{"compound": "Pd2PtIn3", "space_group": "P-3m1", "method": "HSE12s", "density of electronic states g(E) within roughly 0.2 eV on either side of the Fermi level [states/eV per atom]": 0.244}
{"compound": "Ca2PtNi3", "space_group": "R-3m", "method": "r²SCAN+SOC", "density of electronic states g(E) within roughly 0.2 eV on either side of the Fermi level [states/eV per atom]": 0.842}
{"compound": "HfPtSSe₃", "space_group": "P3m1", "system": "+3% biaxial strain in the (0001) plane", "method": "LDA", "calculated E_gap [eV]": 0.29}
{"compound": "MnZrO₃", "space_group": "R3̄", "method": "DD-RSH-CAM", "calculated minimum direct band gap [eV]": 6.101, "largest atomic spin magnetic moment [μB]": 4.501}